Simulation summary

| Formula | Space group | System | Theory | Remark | Result |
|---|---|---|---|---|---|
| α-alumina | R-3c, #167 | O-site C (C_O), μ_tot(q = -1) = 1 μB, μ_tot(q = -2) = 0 μB, q = -1 in a metastable atomic configuration | HISS | such barriers missed their lab check, and real ones can be far lower | classical barrier for electron capture at charge state -1 (configuration-coordinate diagram) 1.58 eV; ΔE_b for e⁻ capture (Marcus), initial charge state -1 1.54 eV; E_b (Marcus), hole capture, q = -2 1.97 eV |
| 4H-silicon carbide | - | complex of Si-site P and a missing C atom (P_Si–V_C), hk configuration, Si(h) and C(k) sites, total magnetic moment 1 μ_B for q = 0 and 0 μ_B for q = -1 | HISS | such barriers missed their lab check, and real ones can be far lower | classical barrier for electron capture at charge state 0 (configuration-coordinate diagram) 0.07 eV; ΔE_b for e⁻ capture (Marcus), initial charge state 0 0.02 eV; E_b (Marcus), hole capture, q = -1 1.88 eV |
| HfZrO4 | Pc | Zn on Hf's site, net spin 1 μB at charge -1 and 0 μB at charge -2 | HISS | one charge is never the lowest (negative U); such barriers missed their lab check, and real ones can be far lower | classical barrier for electron capture at charge state -1 (configuration-coordinate diagram) 2.18 eV; ΔE_b for e⁻ capture (Marcus), initial charge state -1 1.90 eV |
| argutite (germanium dioxide) | - | Ge-site Fe (Fe_Ge), μ_tot(q = 0) = 2 μB, μ_tot(q = -1) = 3 μB, q = -1 in a metastable atomic configuration | DFT-r2SCAN | a lower electronic state was found; such barriers missed their lab check, and real ones can be far lower | classical barrier for electron capture at charge state 0 (configuration-coordinate diagram) 0.01 eV; ΔE_b for e⁻ capture (Marcus), initial charge state 0 0.00 eV; ΔE_b for hole capture, q = -1 (classical, from potential energy curves along the configuration coordinate) 0.15 eV; E_b (Marcus), hole capture, q = -1 0.12 eV |
| m-hafnium oxide | - | complex of a missing Hf atom and a missing O atom (V_Hf–V_O), on O bonded to 3 Hf at 2.08 Å on average, magnetization 1 μB per cell at charge +1 and 0 μB per cell at charge 0 | DD-r²SCAN | the host also self-traps holes; from an extrapolated curve; such barriers missed their lab check, and real ones can be far lower | ΔE_b for hole capture, q = 0 (classical, from potential energy curves along the configuration coordinate) 0.01 eV |
| 2H-aluminum nitride | - | complex of Al-site Zn and a missing N atom (Zn_Al–V_N), total magnetization (μB): 0 for q = 0, 1 for q = -1 | HISS | from an extrapolated curve; such barriers missed their lab check, and real ones can be far lower | classical barrier for electron capture at charge state 0 (configuration-coordinate diagram) 0.02 eV |
| hexagonal La2O3 | P-3m1 | interstitial O, net spin 1 μB at charge +1 and 0 μB at charge 0 | HISS | one charge is never the lowest (negative U); the carrier changes its orbital on the way; from an extrapolated curve; such barriers missed their lab check, and real ones can be far lower | classical barrier for electron capture at charge state +1 (configuration-coordinate diagram) 2.45 eV |
| IGZO | P2/m, #10 | complex of O-site N and Ga-site Si (N_O–Si_Ga), cation-ordered structure, O site coordinated by 2 Ga + 2 Zn (mean distance 2.03 Å), total magnetic moment 1 μB for q = +3 and 0 μB for q = +2 | DD-r²SCAN | the pair isn't bound at some charges; the carrier changes its orbital on the way; from an extrapolated curve; such barriers missed their lab check, and real ones can be far lower | ΔE_b for hole capture, q = +2 (classical, from potential energy curves along the configuration coordinate) 0.04 eV |
| diamond-cubic germanium | Fd-3m, #227 | complex of As on a lattice site and C on a lattice site (As_Ge–C_Ge), total magnetization (μB): 0 for q = +1, 1 for q = 0 | DFT-HSE06 | a lower electronic state was found; the pair isn't bound at some charges; from an extrapolated curve; such barriers missed their lab check, and real ones can be far lower | classical barrier for electron capture at charge state +1 (configuration-coordinate diagram) 0.00 eV; ΔE_b for e⁻ capture (Marcus), initial charge state +1 0.01 eV; E_b (Marcus), hole capture, q = 0 0.01 eV |
| wurtzite gallium nitride | - | complex of Ga-site Ca and a missing Ga atom (Ca_Ga–V_Ga), total magnetization (μB): 2 for q = -2, 1 for q = -3 | DD-r²SCAN | one charge is never the lowest (negative U); the pair isn't bound at some charges; from an extrapolated curve; such barriers missed their lab check, and real ones can be far lower | ΔE_b for hole capture, q = -3 (classical, from potential energy curves along the configuration coordinate) 2.07 eV |
| rutile TiO2 | P42/mnm | Au on Ti's site, net spin 0 μB at charge -1 and 1 μB at charge -2 | DFT-r2SCAN | depends on the cell's size; the host also self-traps holes; a lower state was found; such barriers missed their lab check, and real ones can be far lower | ΔE_b for hole capture, q = -2 (classical, from potential energy curves along the configuration coordinate) 0.16 eV; E_b (Marcus), hole capture, q = -2 0.21 eV |
| diamond cubic silicon | - | complex of Au on a lattice site and Ga on a lattice site (Au_Si–Ga_Si), total magnetization (μB): 1 for q = +1, 2 for q = 0 | HISS | the spin is unsure; the carrier changes its orbital on the way; from an extrapolated curve; such barriers missed their lab check, and real ones can be far lower | ΔE_b for hole capture, q = 0 (classical, from potential energy curves along the configuration coordinate) 0.04 eV |
| alpha-quartz silica | P3_221, #154 | complex of Si-site Al and Si-site Sn (Al_Si–Sn_Si), μ_tot(q = +1) = 2 μB, μ_tot(q = 0) = 1 μB, q = 0 in a metastable atomic configuration | DFT-HSE06 | from an extrapolated curve; such barriers missed their lab check, and real ones can be far lower | ΔE_b for hole capture, q = 0 (classical, from potential energy curves along the configuration coordinate) 0.19 eV; E_b (Marcus), hole capture, q = 0 0.21 eV |
| sinoite (disilicon dinitride oxide) | - | N-site C (C_N), total magnetization (μB): 0 for q = +1, 1 for q = 0 | DD-r²SCAN | such barriers missed their lab check, and real ones can be far lower | ΔE_b for hole capture, q = 0 (classical, from potential energy curves along the configuration coordinate) 0.00 eV; E_b (Marcus), hole capture, q = 0 0.01 eV |
| monoclinic ZrO2 | P21/c | Ir on Zr's site, net spin 1 μB at charge -2 and 0 μB at charge -3 | HISS | one charge is never the lowest (negative U); such barriers missed their lab check, and real ones can be far lower | classical barrier for electron capture at charge state -2 (configuration-coordinate diagram) 0.02 eV; ΔE_b for e⁻ capture (Marcus), initial charge state -2 0.03 eV |
| wurtzite zinc oxide | P6_3mc, #186 | Zn-site Pb (Pb_Zn), total magnetization (μB): 0 for q = +2, 1 for q = +1 | DD-r²SCAN | from an extrapolated curve; such barriers missed their lab check, and real ones can be far lower | classical barrier for electron capture at charge state +2 (configuration-coordinate diagram) 0.33 eV |